DFT results

At the PBE0-D3(BJ) on r2SCAN+rVV10 geometries level, the reaction Si-O + HBr → Si-Br + H-O of one molecule with one Si-O bond in a-Hf2Si2O5N2 (attack on Si bonded to 2 O and 2 N at one representative 1.68 Å bond, displacing O bonded to 1 Si and 2 Hf at 92° and 127° to the breaking bond) (remark: the same calculation in r2SCAN+rVV10 missed its lab check on reaction energies; a learned potential made the glass; other bonds change too; the search is unsure in glasses with a metal; the molecule falls apart with no barrier; the attacked bond doesn't fully break) shows a reaction energy relative to the gas-phase molecule and the pristine glass (negative = exothermic) of 0.69 eV.